Formula  Space group  Theory  Mixing energy relative to PtS and PtO in the P42/mmc structure [meV atom⁻¹]
Pt4SO3  I-42m  RPA@r²SCAN  26.38